HfCl4/Si0.5Ge0.5(100)-p(2×2), bare surface, buckled dimers, coverage 0.82 per nm², intact | HSE06-D3//r2SCAN+rVV10 (remark: the same calculation in r2SCAN+rVV10 missed its lab check; one random arrangement of the alloy) | electronic adsorption energy ΔE_ads, exothermic negative -1.65 eV
HfCp2Cl2 adsorbed on amorphous Al2O3 with 7.2 OH per nm², coverage 0.90 per nm², intact | ωB97M-V//r2SCAN+rVV10 (remark: not checked against measurements; one small patch, and a learned potential made the glass; the surface is metastable, as it has a lower form) | electronic adsorption energy ΔE_ads, exothermic negative -1.53 eV
H2* on C-precovered Ir(111), 3.9 C nm⁻², 1.03 nm² cell | r2SCAN+rVV10//rev-vdW-DF2 (remark: the same calculation in rev-vdW-DF2 missed its lab check on clean surfaces; an adsorbed state may be short-lived; only a state on top of the layer, and a chemisorbed one may have been missed) | adsorbate binding energy (negative = attractive) -0.04 eV
AlH2(iPr-amd) adsorbed on Cu(111), iPr-amd: N,N'-diisopropylacetamidinate | rev-vdW-DF2 (remark: this method missed its lab check; some starts fell apart, so it may be short-lived) | adsorbate binding energy (negative = attractive) -1.77 eV | ΔE_f [Al(s), CH4(g), NH3(g), H2(g) reference] 4.45 eV
Ru(dmpd)2 adsorbed on Ru(10-11), dmpd: 2,4-dimethylpentadienyl | r2SCAN+rVV10//rev-vdW-DF2 (remark: the same calculation in rev-vdW-DF2 missed its lab check) | adsorbate binding energy (negative = attractive) -1.71 eV | formation energy referenced to solid Ru and gas-phase CH4 and H2 13.91 eV
Mo(CO)6 adsorbed on silanol-terminated α-quartz SiO2(0001), 9.7 geminal Si–OH nm⁻², coverage 0.70 per nm², intact | ωB97M-V//r2SCAN+rVV10 (remark: the same calculation in r2SCAN+rVV10 missed its lab check) | electronic adsorption energy ΔE_ads, exothermic negative -0.60 eV
thiophene adsorbed on Mo(110), with half a layer of O in threefold hollows (2×1), coverage 0.89 per nm², intact | r2SCAN+rVV10 (remark: not checked against measurements) | electronic adsorption energy ΔE_ads, exothermic negative -0.86 eV
C2H6 adsorbed on Si(111), with one H on each top Si atom, coverage 0.87 per nm², intact | ωB97M-V//r2SCAN+rVV10 (remark: not checked against measurements) | electronic adsorption energy ΔE_ads, exothermic negative -0.19 eV
CH3NC(CH3)NCH2 adsorbed on Co/Si-terminated CoSi(100) | RPBE//rev-vdW-DF2 (remark: the same calculation in rev-vdW-DF2 missed its lab check) | adsorbate binding energy (negative = attractive) -1.82 eV | formation energy referenced to gas-phase CH4, NH3 and H2 4.96 eV
SiH3(NMe2) adsorbed on amorphous HfO2 with 6.7 F per nm², coverage 0.84 per nm², intact | ωB97M-V//r2SCAN+rVV10 (remark: not checked against measurements; one small patch, and a learned potential made the glass; the surface is metastable, as it has a lower form) | electronic adsorption energy ΔE_ads, exothermic negative -1.45 eV
1,2,4-triazole adsorbed on hydroxylated anatase TiO2(001), with 4.7 terminal OH per nm², coverage 0.78 per nm², intact | r2SCAN+rVV10 (remark: not checked against measurements; the real surface's reconstruction is left out) | electronic adsorption energy ΔE_ads, exothermic negative -1.13 eV
HBr adsorbed on fluorinated bixbyite In2O3(111) with 3.4 bridging F per nm², coverage 0.56 per nm², intact | r2SCAN+rVV10 (remark: not checked against measurements; at best metastable, as a reacted form is lower in r2SCAN+rVV10) | electronic adsorption energy ΔE_ads, exothermic negative -0.53 eV
SiMe3(NHSiMe3) adsorbed on hydroxylated monoclinic ZrO2(-111), with 4.5 bridging OH per nm², coverage 0.75 per nm², intact | HSE06-D3//r2SCAN+rVV10 (remark: not checked against measurements; a bond of the surface opens) | electronic adsorption energy ΔE_ads, exothermic negative -1.42 eV
CF4 on O-terminated TiN(111), with 1 ML O in the next-layer N sites and 1/3 of the O atoms capped by H, coverage 1.08 per nm², intact | vdW-DF2 (remark: not checked against measurements; an idealized termination) | electronic adsorption energy ΔE_ads, exothermic negative -0.26 eV
C2H2 on Si-terminated NiSi2(111) | RPBE//rev-vdW-DF2 (remark: the same calculation in rev-vdW-DF2 missed its lab check) | adsorbate binding energy (negative = attractive) -1.28 eV | formation energy ΔE_f with respect to gaseous CH4 and H2 3.26 eV
Me3Al on the unpassivated Cu2O(111) surface, coverage 0.81 per nm², intact | RPA@PBEsol//r2SCAN+rVV10 (remark: not checked against measurements; counts from the monomer, though the vapour can be largely dimers; at best metastable, as a reacted form is lower in r2SCAN+rVV10) | electronic adsorption energy ΔE_ads, exothermic negative -2.18 eV
atomic O adsorbed on hydroxylated rutile SnO2(110), with 4.7 terminal OH and 4.7 bridging OH per nm², coverage 0.78 per nm² | RPBE-D3//r2SCAN+rVV10 (remark: not checked against measurements; depends on the slab's thickness; at best metastable, as a reacted form is lower in r2SCAN+rVV10; a bond of the surface opens) | electronic adsorption energy ΔE_ads, exothermic negative -1.32 eV | energy of adsorption from half an isolated O2 molecule 1.58 eV
MoI4 on Si-terminated Mo5Si3(110) | optB88-vdW//rev-vdW-DF2 (remark: the same calculation in rev-vdW-DF2 missed its lab check; some starts fell apart, so it may be short-lived) | adsorbate binding energy (negative = attractive) -3.60 eV | formation energy referenced to solid Mo and gas-phase HI and H2 -4.87 eV
RuO4/β-Si3N4(0001) with 6.0 OH and 6.0 NH per nm², coverage 0.67 per nm², intact | CCSD(T)-corrected RPA+rSE//r2SCAN+rVV10 (remark: not checked against measurements; the surface is metastable, as it has a lower form) | electronic adsorption energy ΔE_ads, exothermic negative -0.44 eV
tricarbonyl(2,3-dimethylbutadiene)ruthenium adsorbed on bare Co(0001), coverage 0.68 per nm², intact | rev-vdW-DF2 (remark: the same calculation in r2SCAN+rVV10 missed its lab check) | electronic adsorption energy ΔE_ads, exothermic negative -2.62 eV
SiMe3(NHSiMe3) adsorbed on bare RuAl(110), coverage 1.00 per nm², intact | r2SCAN+rVV10 (remark: this method missed its lab check; at best metastable, as a reacted form is lower in r2SCAN+rVV10) | electronic adsorption energy ΔE_ads, exothermic negative -1.19 eV
Ni(iPr-amd)2 adsorbed on Al/Ni-terminated NiAl(110) precovered with 21.9 Ni per nm², 1.64 nm² cell, iPr-amd: N,N'-diisopropylacetamidinate | RPBE//rev-vdW-DF2 (remark: the same calculation in rev-vdW-DF2 missed its lab check on clean surfaces; may include the slab's own magnetism) | adsorbate binding energy (negative = attractive) -0.48 eV
cyclo[CH2CH2CH2CH2CH2CH2CH2CH2](ads) on Rh(211) | r2SCAN+rVV10//rev-vdW-DF2 (remark: the same calculation in rev-vdW-DF2 missed its lab check; the slab's lower magnetic state isn't used) | adsorbate binding energy (negative = attractive) -1.26 eV | formation energy ΔE_f with respect to gaseous CH4 and H2 4.92 eV
SiI3N(C(CH3)(NCH3))(CH3) adsorbed on the mixed Ni/Si-terminated NiSi(111) surface | r2SCAN+rVV10//rev-vdW-DF2 (remark: the same calculation in rev-vdW-DF2 missed its lab check; a lower, chelated state may have been missed; some starts fell apart, so it may be short-lived) | adsorbate binding energy (negative = attractive) -1.41 eV | formation energy, gas references CH4, NH3, SiH4, HI and H2 0.92 eV
AlCl adsorbed on Al-terminated Al3Ti(110) | r2SCAN+rVV10//rev-vdW-DF2 (remark: the same calculation in rev-vdW-DF2 missed its lab check) | adsorbate binding energy (negative = attractive) -2.51 eV | formation energy referenced to solid Al and gas-phase HCl and H2 -1.75 eV
HCl on the clean W-terminated WC(0001) surface, coverage 1.14 per nm², intact | r2SCAN+rVV10 (remark: this method missed its lab check; at best metastable, as a reacted form is lower in r2SCAN+rVV10) | electronic adsorption energy ΔE_ads, exothermic negative -0.41 eV